{"formula": "a free-standing (010) film of 6 cation layers cut from monoclinic (P21/c) Hf0.5Zr0.5O2", "case": "Hf and Zr in alternate planes, at +3% biaxial strain, bare", "xc": "r2SCAN+rVV10", "remark": "not checked against measurements", "in-plane polar displacement of cations relative to anions at the film centre (magnitude) [Å]": 0.102, "absolute out-of-plane polar displacement of the cations with respect to the anions at mid-film [Å]": 0.006}
{"formula": "t-HfO₂ (001) slab in vacuum (P42/nmc, 6 cation layers)", "case": "Miller indices referred to a 3.6 × 3.6 × 5.2 Å cell, under +3% biaxial strain, clean surfaces", "xc": "r2SCAN+rVV10", "remark": "not checked against measurements; it may have no barrier to the lower form; only metastable", "in-plane polar displacement of cations relative to anions at the film centre (magnitude) [Å]": 0.116, "absolute out-of-plane polar displacement of the cations with respect to the anions at mid-film [Å]": 0.000}
{"formula": "7-cation-layer (112̄0) free-standing slab of La₂O₃ in the hexagonal P-3m1 phase", "case": "bare slab, Miller indices for a 3.9 × 3.9 × 6.1 Å cell", "xc": "r2SCAN+rVV10", "remark": "not checked against measurements", "in-plane polar displacement of cations relative to anions at the film centre (magnitude) [Å]": 0.041, "absolute out-of-plane polar displacement of the cations with respect to the anions at mid-film [Å]": 0.000}